Crystal & Symmetry & Case & Theory & Average distance from each atom to its closest neighbor [Å] & Shortest Te–neighbor distance in the first coordination shell [Å] & Maximum distance from Te to its first-shell neighbors [Å] \\
\hline
2H-tungsten ditelluride & P6$_{3}$/mmc, No. 194 & +1.5% uniaxial strain along [1-100], other dimensions held & rVV10 & 2.770 & 2.770 & 2.781 \\